Calculations on Sr8YNi [P-3m1] with r²SCAN yield a volume per atom of 48.3 Å3/atom.
With PBEsol+DMFT at 600 K with a fixed double counting, we obtain for PdCo₅ [#123] (double counting: fixed, kelvin: 600) a minimum of the magnetic-ion character at the VBM and at the CBM (DMFT, 0 if gapless or if the gap is set by a wide band) of 0.0 % and a DMFT average long-lived local moment per Co atom of 1.3 Bohr magnetons.